DFT results

Zn0.0625Cd0.9375Se/AlSb on GaSb(110) was studied in HSE06 with spin–orbit coupling (remark: this method failed a lab check: barrier for electrons), where its electron barrier from the first layer into the second equals 1.278 eV.
Within r2SCAN, Ti3SiC2(0001)/4H-SiC(0001) contact with Sc replacing Ti at the interface (3.05×10¹⁴ per cm²) (remark: an idealized interface; this method failed its lab check on Si and Ge) is found to have an energy relative to the main interface site (in place of Ti, in the first atomic layer of Ti3SiC2) of 0.00 eV, an energy relative to the main interface site (in place of Ti, in the third atomic layer of Ti3SiC2) of 0.50 eV and an energy relative to the main interface site (in place of Ti, in the interior of Ti3SiC2) of -0.11 eV.
Within r²SCAN+rVV10, tetragonal AlInAs2(100) [zincblende (110)]/tetragonal neodymium oxytelluride (103) is found to have a work of separation of 0.82 J/m², a shortest distance across of 1.80 Å and an interface dipole of 1.21 eV.
AlAs0.4375P0.5625/GaAs0.3125P0.6875 on GaP(001) was studied in HSE06 with spin–orbit coupling, where its electron barrier from the first layer into the second equals 0.572 eV, its hole barrier from the first layer into the second equals -0.506 eV, its calculated first layer's gap equals 1.872 eV and its calculated second layer's gap equals 1.939 eV.